First-principles data

1. GeSe₂, 2D sheet, two monolayers in the same orientation, selenium above selenium: PBE+D3(BJ) work function φ 5.51 eV
2. NbSF2 (P4/mmm): GGA-PBEsol average volume per atom 19.2 Å³ per atom
3. ordered NiS₀.₅Se₀.₅ (P-6m2): GGA-PBEsol N(E) within ~0.4 eV of EF 0.695 states/eV per atom
4. ordered Zn₀.₅Hg₀.₅S (Pmn2₁): PBE0@PBE theoretical Eg 2.25 eV